Calculated properties

formula & space group & system & functional & result \\
\hline
MoNbS6Ti & No. 156 & - & r2SCAN+rVV10 & density of states within about 0.2 eV of the Fermi energy 0.454 states/eV per atom \\
Al2AsGa4Sb5 & No. 5 & (001) biaxial strain, ε = +1% & r2SCAN & volume 28.3 Å3/atom \\